DFT results

Q: What does r2SCAN meta-GGA give for Mg$_3$Ga$_8$ (space group C2/m, no. 12)?
A: The small-sphere absorption in water over the 400–700 nm range is 5.3 μm²/μm³ and the small-sphere absorption in water over the 700–1350 nm range is 1.7 μm²/μm³.

Task: estimate the r2SCAN meta-GGA result for RhPt$_2$Ga$_8$ (space group C2/m, no. 12).
Answer: small-sphere absorption in water over the 400–700 nm range 14 μm²/μm³ and small-sphere absorption in water over the 700–1350 nm range 4.6 μm²/μm³